PBE+D3 run on hcp Li (space group P63/mmc) finished: lowest optical-branch frequency at the BZ center (negative for an imaginary mode) = 126.4 cm^-1
vdW-DF-cx run on SnZnO2 (space group P4mm, No. 99) finished: lowest optical-branch frequency at the BZ center (negative for an imaginary mode) = 147.0 cm^-1
DFT (PBE) run on trigonal Se (space group P3121) finished: lowest optical-branch frequency at the BZ center (negative for an imaginary mode) = 91.07 cm^-1
r2SCAN+rVV10 run on WMoS2Te2 (space group P-6m2, No. 187), applied [11-20]–[0001] shear of +1.5% finished: lowest optical-branch frequency at the BZ center (negative for an imaginary mode) = 23.70 cm^-1
SevenNet-l3i5 (machine-learned potential) run on InAlAsSb (space group R3m, No. 160) finished: lowest optical-branch frequency at the BZ center (negative for an imaginary mode) = 48.88 cm^-1
DFT-LDA run on CsMgBi (space group P4/nmm) finished: lowest optical-branch frequency at the BZ center (negative for an imaginary mode) = 46.00 cm^-1
DFT (PBE) run on beta-lead dioxide (space group P42/mnm, No. 136), uniaxial strain ∥ [001]: -3%, transverse dimensions constant finished: lowest optical-branch frequency at the BZ center (negative for an imaginary mode) = -47.51 cm^-1
MACE-MPA-0 (machine-learned potential) run on BeGeBi2 (space group R3m) finished: lowest optical-branch frequency at the BZ center (negative for an imaginary mode) = 33.67 cm^-1
DFT (r2SCAN) run on NaNCO (space group R3m, No. 160), uniaxial strain ε = +2.4% along [0001] finished: lowest optical-branch frequency at the BZ center (negative for an imaginary mode) = 117.2 cm^-1, mean high-frequency relative permittivity = 2.133, static refractive index n(0) averaged over directions = 1.460, extraordinary minus ordinary refractive index = 0.239; vs measured: unstrained NaNCO (F5_1 type, R3m): refractive index = 1.389 (at 589 nm, in the basal plane)
PBE+D3(BJ) run on rhombohedral bismuth(III) selenide (space group R-3m, No. 166), at 1.5 gigapascals finished: lowest optical-branch frequency at the BZ center (negative for an imaginary mode) = 46.17 cm^-1
DFT (PBEsol) run on BaSbCl (space group Cc, No. 9), uniaxial strain ε = +1% along [010] finished: lowest optical-branch frequency at the BZ center (negative for an imaginary mode) = 29.26 cm^-1
DFT (PBEsol) run on TaCo2Al (space group P4/mmm, No. 123) finished: lowest optical-branch frequency at the BZ center (negative for an imaginary mode) = 144.1 cm^-1
DFT (PBEsol) run on Hf3N4 (space group I-43d) finished: lowest optical-branch frequency at the BZ center (negative for an imaginary mode) = 57.35 cm^-1, mean high-frequency relative permittivity = 6.532, static refractive index n(0) averaged over directions = 2.556, extraordinary minus ordinary refractive index = 0.000
DFT (r2SCAN) run on Na3VO4 (space group I-42m) finished: lowest optical-branch frequency at the BZ center (negative for an imaginary mode) = 136.4 cm^-1
DFT (r2SCAN) run on In2AlAsSb2 (space group P3m1) finished: lowest optical-branch frequency at the BZ center (negative for an imaginary mode) = 37.71 cm^-1
SevenNet-0 (machine-learned potential) run on PbSnO2S (space group P4/mmm) finished: lowest optical-branch frequency at the BZ center (negative for an imaginary mode) = -136.5 cm^-1
PBE+D3(BJ) run on MgZnCl4 (space group C2/m) finished: lowest optical-branch frequency at the BZ center (negative for an imaginary mode) = 89.57 cm^-1, mean high-frequency relative permittivity = 3.214, static refractive index n(0) averaged over directions = 1.793
DFT (PBEsol) run on In2GaAlS6 (space group R3, No. 146) finished: lowest optical-branch frequency at the BZ center (negative for an imaginary mode) = 73.44 cm^-1
MACE-MPA-0 (machine-learned potential) run on Sb2SeTe2, isolated sheet, uniaxial ε = -1% along the shortest lattice translation finished: lowest optical-branch frequency at the BZ center (negative for an imaginary mode) = 49.55 cm^-1
GFN1-xTB (tight binding) run on zinc-blende InAs (space group F-43m), +1.5% uniaxial strain along [111], other dimensions held finished: lowest optical-branch frequency at the BZ center (negative for an imaginary mode) = 221.1 cm^-1
PET-OMat-S+D3(BJ) (machine-learned potential) run on Sn2PtS6 (space group P-3m1) finished: lowest optical-branch frequency at the BZ center (negative for an imaginary mode) = 29.01 cm^-1
DFT (PBE) run on β-yttrium pyrosilicate (space group C2/m, No. 12), uniaxial strain ∥ [010]: +1.5%, transverse dimensions constant finished: lowest optical-branch frequency at the BZ center (negative for an imaginary mode) = 110.5 cm^-1
SevenNet-l3i5 (machine-learned potential) run on GeSnSSe (space group R3m) finished: lowest optical-branch frequency at the BZ center (negative for an imaginary mode) = 57.62 cm^-1
DFT (PBEsol) run on In3GaSb2As2 (space group P-4m2) finished: lowest optical-branch frequency at the BZ center (negative for an imaginary mode) = 27.19 cm^-1
DFT (r2SCAN) run on NaLuSe2 (space group R-3m) finished: lowest optical-branch frequency at the BZ center (negative for an imaginary mode) = 109.9 cm^-1
DFT (PBEsol) run on AlBNAs (space group R3m, No. 160) finished: lowest optical-branch frequency at the BZ center (negative for an imaginary mode) = 151.5 cm^-1
SevenNet-l3i5+D3(BJ) (machine-learned potential) run on wurtzite indium nitride, under biaxial strain of +0.5% in the (11-20) plane finished: lowest optical-branch frequency at the BZ center (negative for an imaginary mode) = 84.27 cm^-1
DFT (PBE) run on matlockite-type BaFCl (space group P4/nmm), +2.4% biaxial strain in the (001) plane finished: lowest optical-branch frequency at the BZ center (negative for an imaginary mode) = 75.93 cm^-1, mean high-frequency relative permittivity = 2.893, static refractive index n(0) averaged over directions = 1.701, extraordinary minus ordinary refractive index = -0.002; vs measured: unstrained BaFCl (tetragonal, P4/nmm): refractive index = 1.64 (at 589 nm)
MACE-MPA-0 (machine-learned potential) run on HZO (HfZrO4) (space group I41md, No. 109) finished: lowest optical-branch frequency at the BZ center (negative for an imaginary mode) = 73.97 cm^-1
MACE-MPA-0 (machine-learned potential) run on Th2Pd (space group I4/mcm, No. 140) finished: lowest optical-branch frequency at the BZ center (negative for an imaginary mode) = 56.95 cm^-1
MEAM (force field) run on α-Ti (space group P63/mmc), +1.6% biaxial strain in the (0001) plane finished: lowest optical-branch frequency at the BZ center (negative for an imaginary mode) = 174.8 cm^-1
vdW-DF-cx run on 3C-SiC (space group F-43m), -0.5% uniaxial strain along [001] finished: lowest optical-branch frequency at the BZ center (negative for an imaginary mode) = 803.2 cm^-1